{"formula": "isolated Co⁰–Hf⁰ atom pair", "case": "zero of energy at infinitely separated atoms, lowest electronic state obtained", "xc": "scalar-relativistic Hartree-Fock", "remark": "not checked against measurements; lacks spin-orbit coupling, which matters here", "pair potential V(r) at r = 1.6 Å [eV]": 10.78, "pair potential V(r) at r = 1.8 Å [eV]": 5.934, "pair potential V(r) at r = 2 Å [eV]": 3.076}
{"formula": "SrAg4Sb2", "sg": "R-3m", "case": "r2SCAN structure", "xc": "PBEsol + Boltzmann transport with a constant mean free path", "remark": "the same calculation in r2SCAN missed its lab check; the mean Hall coefficient's sign depends on the scattering that is assumed", "ordinary Hall effect (OHE) coefficient in a weak a-axis magnetic field at 295 K (negative for electrons) [×10⁻¹⁰ m³/C]": -25.3, "low-field ordinary Hall coeff. (295 K, B ∥ c, n-type negative) [×10⁻¹⁰ m³/C]": 16.7, "orientation-averaged normal Hall coefficient at 295 K (low field, negative for n-type conduction) [×10⁻¹⁰ m³/C]": -11.3}